Calculations on gaseous Cu(thd)2 (name: bis(2,2,6,6-tetramethyl-3,5-heptanedionato)copper) with ωB97M-V//ωB97X-D3(BJ) yield a Cu 3d contribution to the orbital occupied by the extra electron at the optimized anion geometry of 75 %, an O 2p contribution to the orbital occupied by the extra electron at the optimized anion geometry of 17 %, a C 2p contribution to the orbital occupied by the extra electron at the optimized anion geometry of 5 % and a r_rms (added-electron orbital, anion at its optimized geometry) of 1.4 Å.